compound; case; theory; remark; surface-normal component of the infrared intensity per cell [km/mol]
α-cristobalite SiO2(101) with a single-silanol density of 4.9 nm⁻²; band of the bend of OH bonded to Si (one mode per cell) at the reacting site after the step O-HfCl3* + H2O → O-HfCl2(OH)* + HCl (earlier: HfCl4 binds at O-H and loses Cl as HCl), A_cell = 1.6 nm²; GGA-PBEsol; "not checked against measurements; the product may have lower forms"; 86
bare buckled-dimer Si(100)-p(2×2) surface; "band of the bend of CH bonded to two C and Hf (mixed with the C-C stretch of CH bonded to two C and Hf; the 4th highest in wavenumber of 6 such; 2 modes per cell) at the reacting site after the step HfCp(NMe2)3 → Hf(C5H5)(NMe2)2* + NMe2*, A_cell = 1.2 nm²"; GGA-PBEsol; "not checked against measurements; the product may have lower forms"; 5.2
β-Si3N4(0001) with 6.0 NH2 and 6.0 NH per nm²; "band of the rock of NH2 bonded to Si (the 3rd highest in wavenumber of 3 such; one mode per cell) at the reacting site after the step N-H* + Hf(NEtMe)4 → N-Hf(NEtMe)3* + HNEtMe, 1.5 nm² cell"; rev-vdW-DF2; "not checked against measurements; the product may have lower forms"; 0.4